Calculated properties

Rb3ScP2O8 (P-3m1) by r2SCAN meta-GGA -> electron effective mass m* 1.90 m0
Ni13Y4C4 (Cmmm) by r2SCAN meta-GGA -> N(EF) 0.44 per eV per atom
ScPSe4 (C2/m) by r2SCAN+rVV10 -> hole effective mass at 17 degrees from the direction perpendicular to the bc plane 0.76 m0, mh* (∥ b) 2.8 m0, effective mass of holes at 17° to the c-axis 5.5 m0
PdAu3Ga3 (C2/m) by r2SCAN meta-GGA -> ΔHf -0.23 eV/atom
Sn2InIr (Cmcm), Mössbauer hyperfine parameters of 119Sn by r2SCAN meta-GGA -> δ(Sn) relative to CaSnO3 or SnO2 1.97 mm/s, Sn Mössbauer ΔEQ -0.67 mm/s, tin electric field gradient (Vzz) 8.05 ×10²¹ V/m², Sn quadrupolar asymmetry parameter ηQ 0.01
NiCoMnSi (F-43m) by r2SCAN meta-GGA -> L* 74, CIE 1976 a* coordinate -8, b* coordinate in CIELAB colour space 6, chroma C* 10
PdCrV (P4/nmm) by r2SCAN meta-GGA -> average interband ε₂ between 800 and 2500 nm 52
Al5Mn2Nb (I4/mmm) by r2SCAN meta-GGA -> Nb 4d PDOS at EF (states/eV/Nb atom) 0.76, Mn 3d PDOS at EF (states/eV/Mn atom) 0.71, Al 3p PDOS at EF (states/eV/Al atom) 0.14
BaYCuSe3 (P21/m) by r2SCAN+rVV10 -> ΔHf -1.82 eV/atom
AgInGeS4 (I-4) by r2SCAN meta-GGA -> shortest Ge–S bond length 2.23 Å, shortest In–S bond length 2.49 Å, shortest Ag–S bond length 2.57 Å
GaRuTa6 (Pm-3) by r2SCAN meta-GGA -> σ_abs/V for a small spherical nanoparticle in water at λ = 400–700 nm 11 μm²/μm³, σ_abs/V for a small spherical nanoparticle in water at λ = 700–1350 nm 2.7 μm²/μm³
Co5Te4O12Br2 (C2/c) by r2SCAN+U+rVV10 -> shortest Te–O bond length 1.84 Å, shortest Co–O bond length 2.01 Å, shortest Co–Br bond length 2.63 Å